{"formula": "tetragonal ordered In0.75Ga0.25Sb", "sg": "I-42m", "xc": "PBEsol", "bulk modulus B [GPa]": 45}
{"formula": "TaRh", "sg": "P4/mmm", "xc": "PET-OMAD-S (machine-learned potential)", "bulk modulus B [GPa]": 235}
{"formula": "LiMn3S4F2", "sg": "P-3m1", "xc": "rVV10", "bulk modulus B [GPa]": 47}
{"formula": "monoclinic Ag2Sc2SSe3", "sg": "C2", "xc": "SG4", "bulk modulus B [GPa]": 26}
{"formula": "tetragonal ScMgPt2Al", "sg": "I-4m2", "xc": "HSE06", "bulk modulus B [GPa]": 119}
{"formula": "TaTi2Mo5", "sg": "I4/mmm", "xc": "PBEsol", "bulk modulus B [GPa]": 220}
{"formula": "tetragonal RuIrCu", "sg": "P4/nmm", "xc": "PET-OMat-S (machine-learned potential)", "bulk modulus B [GPa]": 230}
{"formula": "monoclinic GeSnS2Se2", "sg": "Cm", "xc": "rVV10", "bulk modulus B [GPa]": 37}